First-principles data

- SrMg2Ag4 in I4/mmm: LDA (remark: doubtful) DOS near EF (about ±0.2 eV) 0.330 states/eV per atom
- Ga3AlP2Sb2 in P3m1, -1% uniaxial strain along [11-20]: PET-OMat-S (machine-learned potential) (remark: without LO-TO splitting) ω_max(Γ) 400 1/cm
- Al4PAs3 in P3m1: r2SCAN me* 0.35 m0
- AlB2-type titanium diboride in P6/mmm, -1.2% equibiaxial strain in (10-10): HSEsol minimum optical phonon frequency ω_min at the Γ point (imaginary modes negative) 559.6 1/cm
- KLaSrSSe2 in Cmcm: PBEsol calculated minimum vertical band gap 2.362 eV
- PdNb2Zr2 in I4/mmm: r2SCAN bulk resistivity at room temperature 29.2 μΩ·cm
- Co3Pd2 in I4/mmm: BEEF-vdW DOS near EF (about ±0.4 eV) 1.093 states/eV per atom, spin polarization near the Fermi level -67.50 %, maximum atom-resolved spin moment 1.833 μ_B
- HgHfCl6 in R-3, +4.5% uniaxial strain along [0001], other dimensions held: PBEsol calculated Eg 2.08 eV
- chalcopyrite magnesium silicon arsenide: r²SCAN+D3(BJ)-ATM (remark: without LO-TO splitting) ω_max(Γ) 398 1/cm
- Al3ZnSc2 in R-3m: r2SCAN unit-cell parameter a 5.339 Å, unit-cell parameter c 12.81 Å, density 3.723 g/cm^3, average distance from each atom to its closest neighbor 2.784 Å, shortest bond length from Sc to its first coordination sphere 3.087 Å, distance from scandium to the furthest atom in its first coordination sphere 3.266 Å
- InYSe3 in P2_1/m: SOGGA (remark: doubtful: it includes the strain energy of another functional's geometry) ΔHf -1.12 eV atom⁻¹
- Cd4SrBaN4 in C2/m: WC (remark: doubtful: it includes the strain energy of another functional's geometry) alloy formation enthalpy from the P-3m1 parent compounds SrCd2N2 and BaCd2N2 9.745 meV/atom